Simulation summary

Compound, Space group, Case, Functional, B-P bond length (most elongated bond of this type) under a shear strain of 17.5% [Å], B-P bond length (most elongated bond of this type) under a shear strain of 21% [Å], B-P bond length (most elongated bond of this type) under a shear strain of 24.5% [Å], B-P bond length (most elongated bond of this type) under a shear strain of 28% [Å], B-P bond length (most elongated bond of this type) under a shear strain of 31.5% [Å], B-P bond length (most elongated bond of this type) under a shear strain of 35% [Å]
BP, F-43m, "in shear on (111) along [11-2], other stresses relaxed", r2SCAN meta-GGA, 2.019, 2.027, 2.037, 2.045, 2.055, 2.067